DFT results

Au$_{14}$InPd (Amm2), neutral V$_{Au}$ defect (site 4 of 7), 32-atom cell, from the pure elements by optPBE-vdW (remark: doubtful: it includes the strain energy of another functional's geometry) => formation enthalpy 0.05 eV
CsScS2 (R3m), (11-20) surface, 17.2 Å film by PET-OMat-S (machine-learned potential) => surface energy σ 0.27 J m⁻²
ScZn2Ga2 (I4/mmm), (100) surface, 3.9 Å film by HSE06 => mean density of states in a window of roughly ±0.2 eV centred on E$_F$ 0.279 states/eV per atom
Co$_5$FeGa$_6$ (Immm), (001)-oriented surface, 18.1 Å film by PBEsol => workfunction 4.96 eV
Mo$_3$TaW$_2$ (P4/mmm), vanadium on the Ta site, 1 in 4 by HSE06 => mean density of states in a window of roughly ±0.4 eV centred on E$_F$ 0.390 states/eV per atom
Al$_3$Ni$_4$Zn (P4/mmm), (110)-oriented surface, 10.1 Å film by r²SCAN => mean density of states in a window of roughly ±0.2 eV centred on E$_F$ 0.549 states/eV per atom
Cl6CsInV (P312), (11-20) surface plane, 6.5 Å slab by PBEsol (remark: not the ground state) => electron affinity 4.16 eV
HfNbMnCo (F-43m), (110) surface, 8.7 Å film by TASK => workfunction 3.96 eV
BiPtSe (P2$_1$3), (001)-oriented surface, 12.9 Å film by PBEsol => surface energy σ 0.54 J m⁻²
K2TeBr4I2 (C2/m), (001) surface, 19.3 Å film by HISS => electron affinity 3.76 eV
PtSe$_8$SnV$_2$ (C2/m), ultrathin sheet, 2 layers by HSE06+D3(BJ) (remark: doubtful: the cells may differ in a second way, such as a distortion that only some of them made, so their differences needn't come from the stated change) => mean density of states in a window of roughly ±0.2 eV centred on E$_F$ 0.281 states/eV per atom, spin polarization near the Fermi level 79.95 %, largest local magnetic moment (spin contribution) 1.641 μB
Ir$_3$V$_2$Zn (P4/mmm), neutral Vac$_{V}$ defect, 24-atom cell, from the pure elements by PBEsol => formation enthalpy 2.77 eV